chlorinated monoclinic HfO2(-111), with 2.3 terminal Cl and 6.9 bridging Cl per nm², one impact of a neutral 25 eV Ar atom, incident along the normal, aimed at a point 0.1 Å from the highest Hf atom, on a line that passes 0.10 Å from Hf at the top and 1.27 Å from O 1.5 Å below the top, slab at 0 K, depths below the host's highest atom, negative above it | r²SCAN molecular dynamics (remark: one trajectory, not a mean) | E_kin of the projectile at 1.2 fs 25.03 eV | E_kin of the projectile at 7.1 fs 24.96 eV | E_kin of the projectile at 13 fs 24.39 eV | E_kin of the projectile at 19.1 fs 22.25 eV | E_kin of the projectile at 25.6 fs 17.69 eV | E_kin of the projectile at 35.2 fs 1.41 eV
clean Pt(111), one impact of a neutral 4 eV Xe atom, incident at 45° from the normal, on a line that passes 1.72 Å from Pt at the top and 1.99 Å from Pt at the top, slab at 0 K, depths below the host's highest atom, negative above it | r²SCAN molecular dynamics (remark: one trajectory, not a mean) | E_kin of the projectile at 172.7 fs 2.32 eV | E_kin of the projectile at 244.7 fs 2.79 eV | E_kin of the projectile at 304.7 fs 2.83 eV | E_kin of the projectile at 364.7 fs 2.78 eV | E_kin of the projectile at 424.7 fs 2.74 eV